o-HfO2 (space group Pca21), missing O atom neighboring a Zr-for-Hf substitution, charge +1, spin 1/2, on the O site with 3 Hf at a mean 2.10 Å, about C1 symmetry, nucleus: Hf with 7 O at 2.04 to 2.26 Å, 6.43 Å from the atom with the most spin | DD-PBE0 on HSE06 geometries (remark: the electron may be partly the host's own; the isotropic part lacks core polarization) | ¹⁷⁷Hf isotropic hyperfine parameter a_iso 15.6 MHz | dipolar ¹⁷⁷Hf hyperfine coupling constant T (A∥ = a_iso + 2T) 0.56 MHz